Pr2ScNbO7 (Imma, #74) was studied in DFT-r2SCAN, where its electron polaron level below the CBM equals 1.64 eV and its electron self-trapping energy equals 0.64 eV. Within DFT-HSE06, Na22Sb7S31 (P2, #3) is found to have a theoretical E_gap of 1.65 eV. Within DFT-r2SCAN, CsNaGeSi5As6 (P2_1/m, #11) is found to have a mass per unit volume of 3.48 g/cc, an energy above the lowest-energy combination of other phases of 4 meV/atom and an E_coh per atom of 3.60 eV per atom. Within DFT-r2SCAN, LuPa3N4 (Cmmm, #65) is found to have a ΔE_f of -1.81 eV per atom. Within r²SCAN+rVV10, Cd2Be5Te7 (I-4m2, #119) is found to have a B_0 of 55 GPa. cubic hafnium(IV) nitride (I-43d, #220) was studied in DFT-PBEsol, where its ΔE_f equals -1.71 eV per atom. Li9Co8Al19 (P-31m, #162) (compare: mixture) was studied in RPBE, where its V_RPBE equals 13.23 Å³ per atom and its RPBE enthalpy of formation ΔH_f at 0 K equals -0.327 eV per atom. Within r²SCAN+rVV10, Ta16W16O87Te (R3m, #160) is found to have a mass per unit volume of 6.51 g/cc, an energy above the lowest-energy combination of other phases of 75 meV/atom and an E_coh per atom of 6.89 eV per atom. InAs3O9 (P2_1/c, #14) was studied in DFT-r2SCAN, where its magnetization M equals 0.00 μB per atom. Within DFT-HSE06, RuTeSe (P213) is found to have a theoretical smallest direct band-gap energy E_g,dir of 1.34 eV and a bandgap calculated with spin–orbit coupling (SOC) of 1.08 eV. Zr2VW2ReO16 (Pm, #6) was studied in r²SCAN+rVV10, where its volume per atom equals 14.1 Å³ per atom. Nb3Pd7Te2 (Immm) was studied in DFT-PBEsol, where its G equals 40 GPa and its Young's modulus equals 98 GPa.